DFT-HSE06 run on Ti₃Ag₂ [#139] (remark: without LO-TO splitting) finished: ω_max(Γ) = 293 cm⁻¹